Computed values

[r2SCAN meta-GGA] diamond cubic silicon in Fd-3m, complex of a H interstitial defect and substitutional Pd (H_i–Pd_Si), charge -1, C1 but nearly Cs symmetry, local vibrational mode: the only one, mainly a stretch of Pd-H (remark: the structure may be metastable in r2SCAN; the ground state's spin is unsure): proportion of the vibrational mode's kinetic energy localised on the hydrogen of the defect = 0.99, vibration angle of the defect's H atom from a ⟨111⟩ direction = 23 deg
[a collision-limit estimate on CCSD(T)//PBE0-D3(BJ)] gas-phase reaction Rh(EtCp)(chd) → Rh(chd) + EtCp, chd: 1,3-cyclohexadiene (remark: not checked against measurements; a structure keeps a stray imaginary mode): log10 k∞ (s⁻¹), upper bound, 200 °C = -30.9, log10 k∞ (s⁻¹), upper bound, 300 °C = -21.8, log10 k∞ (s⁻¹), upper bound, 400 °C = -15.4
[rev-vdW-DF2//r2SCAN+rVV10] 0.5 ML O/Mo(110) in the (2×1) phase with O in threefold hollows, reaction TiCl4 → TiCl3* + Cl* (dissociative adsorption), 1.12 nm² surface cell (remark: r2SCAN+rVV10 missed its lab check on barriers; a higher saddle may lie on the way; the saddle covers only a later part of the step): forward barrier from the beginning of the reaction path = 0.00 eV, ΔETS with reactants at infinite separation as reference = -1.74 eV, reverse reaction barrier = 0.40 eV
[ωB97M-V//r2SCAN+rVV10 with a CCSD(T) cluster correction] hydroxylated low-cristobalite SiO2(101) with 4.9 non-geminal silanols per nm², etch step (*CH2)(*O)2SiF + CH3F(g) → (*O)2SiF2 + *CH2(CH3) (CH3F breaking the Si-C back bond; CH2 in place of one of the site's O neighbours), 1.63 nm² surface cell (remark: r2SCAN+rVV10 missed its lab check on barriers; the product probably lies well above its usual form): Ea,rev = 4.32 eV
[LDA on r2SCAN+rVV10 geometries] a free-standing (011) film of 8 cation layers cut from polar orthorhombic (Pca21) Hf0.5Zr0.5O2, polar axis c, Hf and Zr in alternate planes, bare, faces named by its polarization as cut (remark: not checked against measurements; the film left that phase as it relaxed, and what it became depends on the search): slab energy in excess of the bulk crystal divided by the total area of both surfaces = 1.529 J/m^2, ΔE vs. bulk monoclinic (P21/c) = 490.4 meV per cation, vacuum level (VL) offset of the +P face with respect to the −P face = 0.00 eV
[DLPNO-CCSD(T)/CBS//B3LYP-D4 plus ωB97M-V/SMD solvation] Si–H bond cleavage in the silicon cluster model Si(SiH3)2F-H by OH⁻ in aqueous solution, microsolvated by 3 extra waters, 1 mol/L etchant, associative route (remark: this method missed its lab check): free energy of the pre-reaction complex with respect to the isolated reactants at 25 °C = 41.3 kJ mol⁻¹, Gibbs free energy change for forming the intermediate adduct from the separated reactants at 25 °C = -12.4 kJ mol⁻¹, G_TS2 − ΣG(isolated reactants) at 25 °C (cleavage of the Si–H bond accompanied by 2 H transfers) = 41.3 kJ mol⁻¹, relative free energy of the product complex (PC) at 25 °C, with the sum of the isolated reactants set to zero = -94.1 kJ mol⁻¹
[r2SCAN meta-GGA] Cu in Fm-3m, in shear on (111) along [11-2], other stresses relaxed (remark: not checked against measurements): engineering shear strain γ at the ideal shear strength = 12.2 %
[scalar-relativistic CCSD(T)] isolated neutral Mo–Re atom pair, collision: head-on, energy: CM frame, electronic state: lowest found (remark: not checked against measurements; lacks spin-orbit coupling, which matters here): minimum interatomic separation R_min in a collision at 1 eV = 1.672 Å, minimum interatomic separation R_min in a collision at 3 eV = 1.623 Å, minimum interatomic separation R_min in a collision at 10 eV = 1.514 Å, minimum interatomic separation R_min in a collision at 30 eV = 1.363 Å, minimum interatomic separation R_min in a collision at 100 eV = 1.151 Å